Calculated properties

compound & space group & theory & calculated energy band gap [eV] \\
\hline
Ba2EuReO6 & I4/m, No. 87 & DFT-HSE06 & 0.4 \\